Calculated properties

Tl2MnTi2Se6 in C2/m, monoclinic was studied in r2SCAN+rVV10, where its site moments (Mn) equals 4.25 μB and its site moments (Ti) equals 0.18 μB.
Within r2SCAN, Li2CaCeF8 in I-4, tetragonal is found to have a volume of 12.3 Å³/atom.
Within HSE06, NaFeN in P2_1/c, monoclinic is found to have a calculated band gap of 2.27 eV.
SrNiZn11 in C2/m, monoclinic was studied in r2SCAN, where its permittivity at 633 nm (ε1) equals -8.8 and its permittivity at 633 nm (ε2) equals 26.